Computed values

Within PBEsol, Mn₆PtAl (Pm3̄) is found to have an elastic stiffness c44 of 56.09 GPa, a largest single-site spin moment (m_max) of 0.548 μ_B, a ν (Hill average) of 0.355, a polycrystalline longitudinal sound velocity of 6.057 km/s, a shear sound speed (polycrystalline) of 2.869 km/s and an elastic Debye temperature θ_D of 426.4 K.
Within r2SCAN, SrNiGa₆ (P4/mmm) is found to have a V/N of 18 Å^3/atom.